According to r²SCAN, neutral v_Rb in RbFeSe₂ [C2/c, #15] (32-atom supercell) (remark: doubtful: the moment doesn't fit the electron count, so bands are partly filled on this k-mesh) has a total spin moment per cell of 0.547 μB and a maximum atom-resolved spin moment of 3.411 μB.

At the r²SCAN level, Sc₈Ir₄ZnIn [C2/m, #12] shows a mean In–neighbor distance (14 nearest neighbors) of 3.049 Å and a mean Zn–neighbor distance (14 nearest neighbors) of 3.014 Å.

According to HSEsol, Pb₃Sn₂SSe₄(100) surface [I4/mmm, #139] (film thickness 6.4 Å) has a theoretical energy gap of 0.00 eV.

According to GGA-PBEsol, Cd substituting for Sc in ScBi2InO6 [R3] (25% Cd) has a theoretical largest eigenvalue gap in the neighborhood of the Fermi level of 2.493 eV and a theoretical occupied-unoccupied gap of 0.201 eV.